Computed values

K2LiRhH6 (space group P-3m1) | r2SCAN+rVV10 | energy of formation: -0.48 eV per atom
CsBiBr4 (space group P4/nbm, tetragonal) | r2SCAN+rVV10 | energy of formation: -1.14 eV per atom
LaRu (space group Pnma) | DFT (r2SCAN) | energy of formation: -0.17 eV per atom
KHoTi2O6 (space group Cmmm, orthorhombic) | DFT (r2SCAN) | energy of formation: -3.32 eV per atom
NaLi3S2 (space group P21/m, monoclinic) | r2SCAN+rVV10 | energy of formation: -1.42 eV per atom
BaPtCl5 (space group P-4m2) | r2SCAN+D3 | energy of formation: -1.58 eV per atom
Nb2BN (space group R-3m, rhombohedral) | DFT (r2SCAN) | energy of formation: -0.89 eV per atom
K4HCl2 (space group R-3m, rhombohedral) | r2SCAN+rVV10 | energy of formation: -1.36 eV per atom
Cs2NaLaI6 (space group Fm-3m) | DFT (r2SCAN) | energy of formation: -1.73 eV per atom
Li4SrN2 (space group I41/amd, tetragonal) | DFT (r2SCAN) | energy of formation: -0.53 eV per atom
LuWSe2Br3 (space group C2, monoclinic) | r2SCAN+rVV10 | energy of formation: -1.42 eV per atom
rock-salt TaC (space group Fm-3m) | r2SCAN+rVV10 | energy of formation: -0.72 eV per atom [observed: formation enthalpy = -35 kcal/mol (298 K)]
NbBeGa2 (space group I4/mmm, tetragonal) | DFT (r2SCAN) | energy of formation: -0.21 eV per atom
Na2Li(NO3)3 (space group Cc, monoclinic) | DFT (r2SCAN) | energy of formation: -1.00 eV per atom
SnO (space group Iba2, orthorhombic) | optB86b-vdW | energy of formation: -1.38 eV per atom [observed: SnO (P4/nmm): formation enthalpy = -68.4 kcal/mol (single crystal, 298 K)]
KZn2InTe4 (space group Ama2) | DFT (r2SCAN) | energy of formation: -0.68 eV per atom